Computed values

formula	system	theory	remark	log10 of the permeability in mol/(m s Pa) (that cell's, dilute gas, 25 °C)	log10 of the permeability in mol/(m s Pa) (that cell's, dilute gas, 200 °C)	log10 of the permeability in mol/(m s Pa) (that cell's, dilute gas, 400 °C)	log10 of the permeability in mol/(m s Pa) (that cell's, dilute gas, 900 °C)
densified amorphous SiO2	one Cl2 molecule, at one cell's bottleneck, in a ring of 9 Si and 9 O atoms, centred 1.81 Å from the nearest atom of the undisturbed glass, closest contact Cl to O 2.54 Å	transition-state theory on r2SCAN+rVV10	not checked against measurements; the glass is a bond-switching model; for the intact gas, which may also react with the glass; uncertain by an order of magnitude or more; a real film may be far more permeable	-72.5	-51.8	-41.3	-30.6